DFT results

| Formula | Symmetry | System | Functional | Remark | Formation energy from the elements [eV/atom] |
|---|---|---|---|---|---|
| AuCuFe2Bi2 | P-4m2 | - | SevenNet-l3i5 (machine-learned potential) | - | 0.3 |
| In1 Mg2 Sn1 | Cmmm, #65 | - | DFT (PBE) | - | -0.1 |
| N4 Nb3 Ta1 | P6̄m2, #187 | - | DFT (PBE) | doubtful: it includes the strain energy of another functional's geometry | -1.3 |
| Ge2 Hf1 O8 Sn1 | P2/m, #10 | - | MACE-MPA-0 (machine-learned potential) | - | -2.2 |
| MoSi2-type TaNi₂ | - | - | DFT (PBE) | - | -0.3 |
| S4 Sn1 Ti1 | P2/m, #10 | 2D sheet, 1 ML | PET-MAD-S 1.6 (machine-learned potential) | doubtful: it includes the strain energy of another functional's geometry | -1.0 |
| Co1 Mn2 Ni1 | P4/mmm, #123 | - | DFT (LDA) | doubtful: it includes the strain energy of another functional's geometry | 0.2 |
| Co1 Fe2 Ni1 | I4/mmm, #139 | - | DFT (PBE) | - | 0.0 |